| compound | symmetry | method | result |
|---|---|---|---|
| SrLaFe2O6 | P21/m | r2SCAN+U | largest sphere-integrated spin magnetic moment 3.74 Bohr magnetons; min E(other magnetic orders) − min E(altermagnetic orders) -20 meV per magnetic atom |
| MnPd5Au2 | I4/mmm | r2SCAN | largest sphere-integrated spin magnetic moment 4.31 Bohr magnetons |
| Li2Cu2NpSe4 | C2/m | r2SCAN | largest sphere-integrated spin magnetic moment 3.11 Bohr magnetons |
| Ta2Fe3Al | P63/mmc | r2SCAN | largest sphere-integrated spin magnetic moment 2.16 Bohr magnetons; min E(other magnetic orders) − min E(altermagnetic orders) -264 meV per magnetic atom |